Computed values

| Crystal | System | Functional | Remark | ¹¹⁵In quadrupole coupling C_Q (eQV_zz/h) [MHz] |
|---|---|---|---|---|
| InGaZnO4 (amorphous, quench rate = 3 K/ps) | In atom (bonded to 6 O; 3.88 Å from the defect) at an O vacancy (charge 0; the missing O was bonded to 1 In, 1 Ga and 1 Zn; nearest metals Ga at 1.5 Å, Zn at 1.8 Å, In at 1.8 Å, In at 3.4 Å and Zn at 3.4 Å) | HSE06 on r²SCAN geometries | such values missed their lab check, which had only other elements; a learned potential made the glass | 213 |